First-principles data

r²SCAN gives the bcc W(110)/Si/bcc W(110) junction with 7 Si atoms per nm² (stack given from the bottom upwards, close-packed rows aligned) (remark: an idealized interface; a lower structure may exist) an areal Bader charge density of the Si of -2.7 e/nm². r²SCAN gives the bcc Mo(110)/Si/bcc Mo(110) junction with 12.5 Si atoms per nm² (stack given from the bottom upwards, close-packed rows aligned) (remark: an idealized interface; a lower structure may exist) an areal Bader charge density of the Si of -6.1 e/nm².